DFT results

r²SCAN+rVV10 run on 5-layer stack of WS2 in AbA BcB CaC AcA BaB stacking, stacking written from the bottom layer up, anion sites capitalized (remark: not checked against measurements) finished: E_CBM(0.53 Γ→K) − E_vac (top side) = -4.045 eV, CBM weight on layer 1 from the bottom = 18 %, CBM weight on layer 2 from the bottom = 30 %, CBM weight on layer 3 from the bottom = 27 %, CBM weight on layer 4 from the bottom = 18 %, CBM weight on layer 5 from the bottom = 7 %
HSE06 on r²SCAN+rVV10 geometries run on 5-layer stack of WSe2 in AbA BcB AbA BcB CbC stacking, stacking written from the bottom layer up, anion sites capitalized (remark: not checked against measurements) finished: E_CBM(0.53 Γ→K) − E_vac (top side) = -3.619 eV, CBM weight on layer 1 from the bottom = 8 %, CBM weight on layer 2 from the bottom = 20 %, CBM weight on layer 3 from the bottom = 36 %, CBM weight on layer 4 from the bottom = 25 %, CBM weight on layer 5 from the bottom = 10 %
r²SCAN+rVV10 run on 5L-MoS2 in the AbA BcB AbA BaB AcA configuration, stacking written from the bottom layer up, anion sites capitalized (remark: not checked against measurements) finished: E_CBM(0.53 Γ→K) − E_vac (top side) = -4.445 eV, CBM weight on layer 1 from the bottom = 6 %, CBM weight on layer 2 from the bottom = 15 %, CBM weight on layer 3 from the bottom = 38 %, CBM weight on layer 4 from the bottom = 33 %, CBM weight on layer 5 from the bottom = 8 %
r²SCAN+rVV10 run on 5-layer stack of BN in Ab Ca Bc Ca Ac stacking, stacking written from the bottom layer up, anion sites capitalized (remark: not checked against measurements) finished: CBM energy at the M point referenced to the top-surface vacuum level = -1.204 eV, CBM weight on layer 1 from the bottom = 15 %, CBM weight on layer 2 from the bottom = 21 %, CBM weight on layer 3 from the bottom = 24 %, CBM weight on layer 4 from the bottom = 26 %, CBM weight on layer 5 from the bottom = 14 %